We ran transition-state theory on ωB97M-V//r²SCAN+rVV10 on the etch step *Hf + *OH + HBr(g) → *Hf-Br + H2O(g) (HBr turning OH into H2O; once the site has reacted with 1 HBr) on clean amorphous HfO$_{2}$ surface (1.19 nm² cell) (remark: not checked against measurements; one patch of a glass that a learned potential made; the barrier may be largely the molecule's release from another site; the products lie above the transition state) and found that its log10 of the rate of crossing the barrier in s⁻¹ (from the gas at 1 Torr, per free site, 250 °C) is -6.5, its log10 of the rate of crossing the barrier in s⁻¹ (from the gas at 1 Torr, per free site, 600 °C) is -2.7, its log10 of the rate constant of crossing the barrier in s⁻¹ (from the adsorbed state, 25 °C) is -14.0, its log10 of the rate constant of crossing the barrier in s⁻¹ (from the adsorbed state, 250 °C) is -2.6 and its log10 of the rate constant of crossing the barrier in s⁻¹ (from the adsorbed state, 600 °C) is 3.5.
When an O atom (bonded to 3 In and 1 Zn; 3.47 Å from the defect) at an O vacancy holding two H (charge +2; as one H on metal and a hydroxyl; the missing O was bonded to 3 In and 1 Zn; nearest metals In at 2.1 Å, In at 2.1 Å, In at 2.6 Å, Zn at 2.7 Å and In at 3.6 Å) in amorphous indium gallium zinc oxide with an atomic ratio of In:Ga:Zn = 5:1:3 is calculated with DFT-r2SCAN (remark: not checked against measurements; a learned potential made the glass; includes a lasting rearrangement of the glass; without the cell's charged background, about 0.2 eV higher per unit of positive charge; with the core hole its sign may differ), the initial-state O 1s binding-energy shift (relative to its element's mean in the defect-free film) is 0.41 eV and the initial-state O 1s binding-energy shift (relative to the same atom without the defect) is 0.32 eV.
When a single copper adatom on W(110) whose surface layer is a quarter Ru is calculated with r²SCAN+rVV10 (remark: the added element's arrangement is assumed), the distance to the nearest W atom (at the easiest hop's saddle) is 2.47 Å, the height above the clean surface's outermost atom (at the easiest hop's saddle) is 2.02 Å, the Bader charge (at the easiest hop's saddle) is -0.18 e and the magnitude of its Hirshfeld spin moment (at the easiest hop's saddle) is 0.00 μB.
When the reaction SiH3* + H* → SiH2* + H2(g) (elimination from an adsorbed fragment; the group's H leaves with the other site's H) at neighbouring atoms of two dimers in one row (Ge-SiH3 and Ge-H) on 2×1-reconstructed Ge(001), otherwise H-terminated (2.56 nm² cell) is calculated with transition-state theory on r²SCAN+rVV10 (remark: not checked against measurements; may be too high, as the path was followed without spin), the log10 of the rate constant of crossing the barrier in s⁻¹ (300 °C) is -8.5, the log10 of the rate constant of crossing the barrier in s⁻¹ (400 °C) is -5.2 and the log10 of the rate constant of crossing the barrier in s⁻¹ (500 °C) is -2.7.
We ran RPBE on atomic O adsorbed on Ru(0001), with a quarter layer of O in hcp hollows (2×2) (coverage 0.99 per nm²) (remark: a bond of the surface opens) and found that its shortest bond from adsorbate O to surface Ru is 1.99 Å.
When the reaction Zn-O + H2O → Zn-OH + H-O of one molecule with one Zn-O bond in amorphous InGaZnO4 (at one 1.89 Å bond picked as typical, with the attacked Zn bonded to 4 O, and the leaving O to 2 Ga and 1 Zn at angles of 114° and 128° to the bond) is calculated with r²SCAN on r²SCAN+rVV10 geometries (remark: not checked against measurements; a learned potential made the glass; other bonds change too; the search is unsure in glasses with a metal), the energy of the molecule beside the bond before it reacts (relative to the free gas and the empty glass) is 0.11 eV.
We ran r²SCAN+rVV10 on one Ar atom in H-containing amorphous SiOCN (11 at.% H, simulated as Si$_{40}$O$_{40}$N$_{18}$C$_{10}$H$_{14}$) (at one cell's bottleneck, in a ring of 9 Si, 6 N and 3 O atoms, centred 1.59 Å from the nearest atom of the undisturbed glass, closest contact Ar to H 2.31 Å) (remark: the glass is a bond-switching model) and found that its length of the hop over the barrier is 5.3 Å, its largest net move of an atom of the glass in the hop over the barrier is 0.2 Å, its barrier of that single hop from its shallower side (at coarser settings) is 0.98 eV and its barrier of that single hop from its deeper side (at coarser settings) is 1.35 eV.
When gaseous Fe(CO)4(OH2) (name: aquatetracarbonyliron) is calculated with ωB97M-V//ωB97X-D3(BJ) (remark: not checked against measurements), the anion vertical detachment energy (the anion is in loosely held pieces) is 2.96 eV.